Calculated properties

With r²SCAN+rVV10, we obtain for Na-substituted perovskite KTaO$_3$ (4 Na on K sites per 8 formula units) (one quasi-random cell, stress-free, space group Pmm2) (remark: not checked against measurements; functionals give different space groups) an average bond length at the K sites of 2.791 angstrom, a minimum bond length around K of 2.670 angstrom, a CN_eff(K) of 11.6, a maximum K displacement from the ideal position of 0.00 angstrom, an average bond length at the Na sites of 2.728 angstrom and a minimum bond length around Na of 2.579 angstrom.